Within GGA-PBEsol, FeCo3(11-20) (R-3m) (4.9 Å thick film) is found to have a surface energy per unit area of 2.85 J/m^2. A Zn atom occupying a Li lattice site (Zn(Li)) (site 2 of 2) in Li2CoSnS4 (Pc) (on 1 of 8 sublattice sites) was studied in HSE (remark: doubtful), where its calculated width of the largest electronic gap close to EF equals 1.037 eV. Experiment gives undoped Li2CoSnS4 (monoclinic, Pc) a band gap of 2.42 eV. Within r²SCAN, a neutral missing Nb atom (v(Nb)) (site 2 of 5) in Nb14FePt (P4/mmm) (supercell of 32 atoms) is found to have a density of states within about 0.4 eV of the Fermi energy of 0.900 states/eV per atom, a spin polarization ratio near the Fermi energy of -1.45 %, a M_tot per cell of 3.588 μ_B and a maximum site-projected spin moment of 2.589 μ_B. Within HSE, ScPd4Ga2Al(10-10) (R-3m) (6.3 Å thick film) is found to have an electron work function of 3.90 eV. A P atom occupying a S lattice site (P(S)) (site 3 of 4) in W2MoVS8 (Imm2) (on 1 of 16 sublattice sites) was studied in r²SCAN, where its density of states within about 0.4 eV of the Fermi energy equals 0.390 states/eV per atom. A neutral missing Sn atom (v(Sn)) in Hf3SnN2 (P63/mmc) (vs. pure elements, 36 atoms/cell) was studied in r²SCAN, where its formation energy E_f equals 1.93 eV. CrGe2(001) (Pnma) (16.3 Å thick film) was studied in DFT-LDA, where its electron work function equals 3.65 eV. α-MoB2 was studied in SCAN, where its density of states within about 0.4 eV of the Fermi energy equals 0.468 states/eV per atom.